We ran DFT (PBEsol) on CuYGe (P63mc) (on the lattice of CuYSn) and found that its average nearest-neighbour interatomic distance is 2.752 Å and its average Ge-site bond length (10 nearest neighbors) is 2.990 Å.
We ran DFT (r2SCAN) on Au2HgGeTe4 (I-42m) (+1% uniaxial strain along [100], other dimensions held) and found that its average nearest-neighbour interatomic distance is 2.709 Å, its shortest Te–neighbor distance in the first coordination shell is 2.664 Å and its largest Te–ligand distance in the first coordination shell is 2.893 Å.
We ran DFT (r2SCAN) on tetragonal InAl2NP2 (I-4m2) (under uniaxial strain of -4.5% in the [001] direction, other dimensions fixed) and found that its average nearest-neighbour interatomic distance is 2.176 Å, its shortest P–neighbor distance in the first coordination shell is 2.298 Å and its largest P–ligand distance in the first coordination shell is 2.449 Å.
When h-boron nitride (+4.5% [11-20]/[1-100] shear strain) is calculated with r2SCAN+rVV10, the average nearest-neighbour interatomic distance is 1.427 Å, the shortest N–neighbor distance in the first coordination shell is 1.427 Å and the largest N–ligand distance in the first coordination shell is 1.461 Å.
We ran DFT (r2SCAN) on tetragonal ordered GaP0.2As0.8 (I-4m2) (at the lattice parameters of In5PAs4) and found that its average nearest-neighbour interatomic distance is 2.622 Å and its average Ga-site bond length (4 nearest neighbors) is 2.628 Å.
We ran DFT (PBEsol) on cubic ordered Mg0.5Zn0.5Cu (Fm-3m) (at the lattice parameters of MgAg2Zn) and found that its average nearest-neighbour interatomic distance is 2.762 Å and its average Cu-site bond length (8 nearest neighbors) is 2.762 Å.
When hexagonal TaAu2 (P6_3/mmc) (at the lattice parameters of TaRh2) is calculated with DFT (r2SCAN), the average nearest-neighbour interatomic distance is 2.594 Å and the average distance from the Au site to its first coordination shell is 2.808 Å.
We ran DFT (r2SCAN) on tetragonal TaAsO5 (P4/nmm) (remark: doubtful: two programs disagree under PBEsol) and found that its average nearest-neighbour interatomic distance is 1.719 Å, its shortest O–neighbor distance in the first coordination shell is 1.672 Å and its largest O–ligand distance in the first coordination shell is 2.127 Å.
We ran hybrid DFT (HSE06) on orthorhombic ordered Ga0.75Al0.25As0.5Sb0.5 (Pmm2) ((100) biaxial strain, ε∥ = +1.6%, ε⊥ = 0) and found that its average nearest-neighbour interatomic distance is 2.557 Å, its shortest Al–neighbor distance in the first coordination shell is 2.518 Å and its largest Al–ligand distance in the first coordination shell is 2.663 Å.
We ran DFT (PBEsol) on YIr (P63/mmc) (on the lattice of LaIr) and found that its average nearest-neighbour interatomic distance is 2.890 Å and its average Y-site bond length (6 nearest neighbors) is 2.930 Å.
When tetragonal HfIr2Cu (I4/mmm) (at the lattice parameters of TaIr2Cu) is calculated with DFT (r2SCAN), the average nearest-neighbour interatomic distance is 2.692 Å and the average Hf-site bond length (12 nearest neighbors) is 2.740 Å.
We ran DFT (r2SCAN) on tetragonal ScPt2Cd (I-4m2) (at the lattice parameters of ScPt2In) and found that its average nearest-neighbour interatomic distance is 2.824 Å and its average Cd-site bond length (12 nearest neighbors) is 2.911 Å.